Computed values

According to PET-OMAD-S+D3(BJ) (machine-learned potential), trigonal GaBAs₂ (space group P3m1) has a volume of 17.4 Å³/atom.
At the optB88-vdW level, cubic AlCu₂ (space group Fm3̄m) shows a volume of 15.2 Å³/atom.
At the MACE-MPA-0 (machine-learned potential) level, Rb3KCu4O4 (space group Imm2) shows a volume of 23.8 Å³/atom.
At the mBEEF level, orthorhombic InGa₂NSb₂ (space group Imm2) shows a volume of 23.5 Å³/atom.